First-principles data

At the rev-vdW-DF2//r2SCAN+rVV10 level, CO on an unpassivated rutile GeO₂(110) surface (adsorbed without dissociation, 0.93/nm²) (remark: depends on the slab's thickness) shows an Ead (negative values indicate attraction to the surface) of -0.49 eV.
At the r2SCAN+rVV10 in VASP level, RuO₄ on hydroxylated wz-ZnO(0001) with 5.6 nm⁻² bridging OH (adsorbed without dissociation, 0.92/nm²) (remark: not checked against measurements; the gap nearly closes, so it's sensitive to the cell and method; the slab has an unscreened polarization field; a bond of the surface opens) shows an Ead (negative values indicate attraction to the surface) of -1.21 eV.
At the r2SCAN+rVV10 level, SiMe2(NMe2)2 adsorbed on chlorinated monoclinic HfO2(-111), with 2.3 terminal Cl and 6.9 bridging Cl per nm² (adsorbed without dissociation, 0.76/nm²) (remark: not checked against measurements) shows an Ead (negative values indicate attraction to the surface) of -0.54 eV.
At the optB88-vdW//rev-vdW-DF2 level, Ni(CH₂CHCH₂)₂ adsorbed on Cl-precovered (7.8 nm⁻²) Si-terminated NiSi₂(111) (slab area 1.15 × 10⁻¹⁴ cm² per cell) (remark: the same calculation in rev-vdW-DF2 missed its lab check on clean surfaces; it may split as it lands) shows an adsorption energy, with more negative values meaning stronger binding of -0.76 eV.
At the rev-vdW-DF2 level, the BHF₂ adsorbate on Rh(100) (remark: this method missed its lab check; some starts fell apart, so it may be short-lived) shows an adsorption energy, with more negative values meaning stronger binding of -0.10 eV and an E_f [HF(g)/BH₃(g)/H₂(g) reference] of -3.05 eV.
At the optB88-vdW//rev-vdW-DF2 level, CoH(PF₃)₄* on Co/Si-terminated CoSi(100) precovered with 3.8 I*/nm² (slab area 1.56 × 10⁻¹⁴ cm² per cell) (remark: the same calculation in rev-vdW-DF2 missed its lab check on clean surfaces; the search may have missed a lower arrangement of the layer) shows an adsorption energy, with more negative values meaning stronger binding of -0.99 eV and an E_ads − E_ads(clean surface), positive if weaker of -0.05 eV.
At the rev-vdW-DF2 level, TiI₄ adsorbed on the Al-terminated (110) face of Al₃Ti after preadsorption of 7.1 CH₃ species per nm² (slab area 1.4 × 10⁻¹⁴ cm² per cell) (remark: this method missed its lab check on clean surfaces; the layer has a lower arrangement that the search missed; the search may have missed a lower arrangement of the layer; the layer is metastable) shows an adsorption energy, with more negative values meaning stronger binding of -0.44 eV.
According to RPBE//rev-vdW-DF2, BH₂OC(CF₃)(CHC(CF₃)(O)) adsorbed on the Ir(111) surface (remark: the same calculation in rev-vdW-DF2 missed its lab check; a bond is so stretched that an adsorbate may be little more than its pieces; a lower, chelated state may have been missed; some starts fell apart, so it may be short-lived) has an adsorption energy, with more negative values meaning stronger binding of 0.03 eV.
According to optB88-vdW//rev-vdW-DF2, AlI₃ on F-precovered (17.5 nm⁻²) Al-terminated γ-TiAl(110) (slab area 1.37 × 10⁻¹⁴ cm² per cell) (remark: the same calculation in rev-vdW-DF2 missed its lab check on clean surfaces; the surface itself rearranges; the layer rearranges into a higher form than its reference, and a lower one may exist; it may split as it lands; the layer has a lower arrangement that the search missed; the search may have missed a lower arrangement of the layer; may include a further rebuilding of the surface) has an adsorption energy, with more negative values meaning stronger binding of -1.50 eV.
According to r2SCAN+rVV10//rev-vdW-DF2, Zr(CH3)2Cp2 adsorbed on Si-terminated ZrSi2(021) (axes c < a < b) (remark: the same calculation in rev-vdW-DF2 missed its lab check) has an adsorption energy, with more negative values meaning stronger binding of -1.41 eV and a formation energy relative to Zr(s), CH₄(g) and H₂(g) of 10.72 eV.
At the r2SCAN+rVV10 level, SiHMe3 adsorbed on fluorinated bixbyite Y2O3(111), with 3.1 bridging F per nm² (adsorbed without dissociation, 0.52/nm²) (remark: not checked against measurements) shows an Ead (negative values indicate attraction to the surface) of -0.88 eV.
At the rev-vdW-DF2//r2SCAN+rVV10 level, dicobalt hexacarbonyl tert-butylacetylene adsorbed on bare GaN(10-10) (coverage 0.55 per nm², intact) (remark: not checked against measurements; at best metastable, as a reacted form is lower in r2SCAN+rVV10) shows an Ead (negative values indicate attraction to the surface) of -3.57 eV.
According to rev-vdW-DF2, cyclo[CH(SiH₃)CHCHCHCH]* on Si-terminated HfSi(210) (b < c < a setting) (remark: this method missed its lab check) has an adsorption energy, with more negative values meaning stronger binding of -1.94 eV and an E_f [SiH₄(g)/CH₄(g)/H₂(g) reference] of 4.05 eV.
According to RPBE//rev-vdW-DF2, Al(CH₃)₃ on the Al/Sc-terminated (111) surface of Al₃Sc at an initial N(CH₃)₂ coverage of 4.3 nm⁻² (slab area 1.16 × 10⁻¹⁴ cm² per cell) (remark: the same calculation in rev-vdW-DF2 missed its lab check on clean surfaces; the surface itself rearranges) has an adsorption energy, with more negative values meaning stronger binding of 0.44 eV.
According to optB88-vdW//rev-vdW-DF2, the Al(C₂H₅)₃/RhAl(110) adsorption system (Al/Rh-terminated, 15.8 Al/nm² preadsorbed) (slab area 1.01 × 10⁻¹⁴ cm² per cell) (remark: the same calculation in rev-vdW-DF2 missed its lab check on clean surfaces; the surface itself rearranges) has an adsorption energy, with more negative values meaning stronger binding of -1.47 eV and an E_ads − E_ads(clean surface), positive if weaker of 0.25 eV.
According to optB88-vdW//rev-vdW-DF2, adsorbed SiH₂I₂ on tetragonal MoSi₂(112) (Si termination, 6.5 Br/nm² preadsorbed) (slab area 1.24 × 10⁻¹⁴ cm² per cell) (remark: the same calculation in rev-vdW-DF2 missed its lab check on clean surfaces; the surface itself rearranges; the layer has a lower arrangement that the search missed) has an adsorption energy, with more negative values meaning stronger binding of -0.62 eV and an E_ads − E_ads(clean surface), positive if weaker of 0.09 eV.
At the rev-vdW-DF2 level, N₂O on Mo(110) with 1.7 preadsorbed C₆H₆ per nm² (slab area 1.75 × 10⁻¹⁴ cm² per cell) (remark: this method missed its lab check on clean surfaces; an adsorbed state may be short-lived; it may split as it lands) shows an adsorption energy, with more negative values meaning stronger binding of -3.01 eV.
According to rev-vdW-DF2//r2SCAN+rVV10, SiF₄ adsorption on OH- and H-covered Ge(100)-2×1, one OH and one H per dimer, all OH on the same side of the row (adsorbed without dissociation, 0.78/nm²) (remark: not checked against measurements) has an Ead (negative values indicate attraction to the surface) of -0.54 eV.
According to optB88-vdW//rev-vdW-DF2, SiH₂Cl₂ adsorbed on Si-terminated PtSi(011) (axes b < a < c) precovered with 6.3 Cl per nm² (slab area 1.58 × 10⁻¹⁴ cm² per cell) (remark: the same calculation in rev-vdW-DF2 missed its lab check on clean surfaces; the surface itself rearranges) has an adsorption energy, with more negative values meaning stronger binding of -0.41 eV and an E_ads − E_ads(clean surface), positive if weaker of 0.05 eV.
According to optB88-vdW//rev-vdW-DF2, CH₃ adsorbed on the Al-terminated (100) face of RuAl after preadsorption of 1.9 PF₃ species per nm² (slab area 1.07 × 10⁻¹⁴ cm² per cell) (remark: the same calculation in rev-vdW-DF2 missed its lab check on clean surfaces) has an adsorption energy, with more negative values meaning stronger binding of -2.23 eV and an E_ads − E_ads(clean surface), positive if weaker of 0.15 eV.
According to ωB97M-V//r2SCAN+rVV10, MgCp2 adsorbed on a free monolayer of WS2 (adsorbed without dissociation, 0.72/nm²) (remark: not checked against measurements) has an Ead (negative values indicate attraction to the surface) of -0.62 eV.
According to r2SCAN+rVV10//rev-vdW-DF2, (CH₃)₃CNH₂ adsorbed on the Al-terminated Al₃Ta(110) surface precovered with 17.2 Al atoms/nm² (slab area 1.4 × 10⁻¹⁴ cm² per cell) (remark: the same calculation in rev-vdW-DF2 missed its lab check on clean surfaces) has an adsorption energy, with more negative values meaning stronger binding of -1.02 eV and an E_ads − E_ads(clean surface), positive if weaker of 0.24 eV.
At the rev-vdW-DF2//r2SCAN+rVV10 level, Hf(NMe2)4 adsorbed on hydroxylated tetragonal SrTiO3(001), SrO-ended, with 3.3 OH that bridge two Sr and 3.3 lattice OH per nm² (adsorbed without dissociation, 0.83/nm²) (remark: not checked against measurements; the real surface's reconstruction is left out; the surface is metastable, as it has a lower form; a bond of the surface opens) shows an Ead (negative values indicate attraction to the surface) of -1.47 eV.
At the r2SCAN+rVV10 level, CoCp2 adsorbed on Si(100)-(2×1), with one F on each dimer atom (adsorbed without dissociation, 0.85/nm²) (remark: not checked against measurements; the gap nearly closes, so it's sensitive to the cell and method) shows an Ead (negative values indicate attraction to the surface) of -1.12 eV.